{"formula": "Sn2AsTe", "sg": "R-3m, #166", "xc": "r2SCAN", "electronic DOS in a window of about ±0.2 eV centered on the Fermi energy [states/eV per atom]": 0.533, "isotropically averaged Drude plasma energy [eV]": 6.386, "intraband plasma energy for polarisation parallel to the basal plane [eV]": 6.636, "ωp ∥ c [eV]": 5.853, "directionally averaged resistivity–mean free path product [10⁻¹⁶ Ω m²]": 10.85, "(ρλ)_ab [10⁻¹⁶ Ω m²]": 10.14}